Calculated properties

* MgSc2Se [R-3m]: HSE06 density of states N(E) averaged over approximately E_F ± 0.2 eV 0.616 states/eV per atom, mean carrier speed at the Fermi energy 4.141 10⁵ m/s, arithmetic mean of the Voigt and Reuss shear moduli 29.25 GPa, VRH Young's modulus 75.17 GPa, elastic stiffness constant C11 111.5 GPa, elastic stiffness constant C12 27.35 GPa
* TiTaNi2Al4 [Pmm2], -2% uniaxial strain along [001]: optPBE-vdW density of states N(E) averaged over approximately E_F ± 0.2 eV 0.782 states/eV per atom, strain energy E_s 3.357 meV/atom, axial stress under uniaxial loading (tensile positive) -3.361 GPa
* Ca-Hf-Nb-Ir compound CaHfNbIr₂ [I4̄m2, #119]: vdW-DF-C09 density of states N(E) averaged over approximately E_F ± 0.2 eV 0.559 states/eV per atom
* Sc₂TiGeC [P4/mmm, #123]: TASK density of states N(E) averaged over approximately E_F ± 0.2 eV 0.614 states/eV per atom
* Ta-Re compound Ta₅Re [P4/mmm, #123]: LDA density of states N(E) averaged over approximately E_F ± 0.2 eV 0.849 states/eV per atom
* Mg₂Pt₆B (magnesium platinum boride) [Fm3̄m, #225]: r²SCAN density of states N(E) averaged over approximately E_F ± 0.2 eV 0.521 states/eV per atom
* YAu₂Ge₂ (yttrium gold germanide) [I4/mmm, #139]: optB88-vdW density of states N(E) averaged over approximately E_F ± 0.2 eV 0.281 states/eV per atom
* FeGa2Te4 [P-42m], -2.4% uniaxial strain along [001]: GGA-PBEsol (remark: not the ground state) density of states N(E) averaged over approximately E_F ± 0.2 eV 0.462 states/eV per atom, spin polarisation of the electronic states near the Fermi level -60.64 %, largest atomic spin magnetic moment 3.054 μ_B, strain energy E_s 1.792 meV/atom, axial stress under uniaxial loading (tensile positive) -0.772 GPa
* Ta-Mo compound Ta₄Mo₃ [I4/mmm, #139]: HSE06 density of states N(E) averaged over approximately E_F ± 0.2 eV 0.787 states/eV per atom
* Ti-Nb compound TiNb₅ [C2/m, #12]: LAK density of states N(E) averaged over approximately E_F ± 0.2 eV 1.403 states/eV per atom
* ordered IrIn₀.₅Ga₀.₅ [P4/mmm, #123]: mBEEF density of states N(E) averaged over approximately E_F ± 0.2 eV 0.296 states/eV per atom
* La-Ir compound LaIr [R3̄m, #166]: HSE06 density of states N(E) averaged over approximately E_F ± 0.2 eV 0.517 states/eV per atom
* Rh-Al compound RhAl₅ [P6̄2m, #189]: HISS density of states N(E) averaged over approximately E_F ± 0.2 eV 0.448 states/eV per atom
* TiMoS2Te2 [P-6m2]: rVV10 density of states N(E) averaged over approximately E_F ± 0.2 eV 0.728 states/eV per atom, spin polarisation of the electronic states near the Fermi level 30.56 %, arithmetic mean of the Voigt and Reuss shear moduli 19.91 GPa, VRH Young's modulus 52.14 GPa, elastic stiffness constant C11 112.9 GPa, elastic stiffness constant C12 40.02 GPa
* Sr-Ag-Al compound Sr₂AgAl [Fm3̄m, #225], on the lattice of Sr2AgZn: HSE06 density of states N(E) averaged over approximately E_F ± 0.2 eV 0.657 states/eV per atom, mean carrier speed at the Fermi energy 5.338 10⁵ m/s
* ordered TaSi₀.₅Ge₁.₅ [C2, #5]: HSE06 density of states N(E) averaged over approximately E_F ± 0.2 eV 0.207 states/eV per atom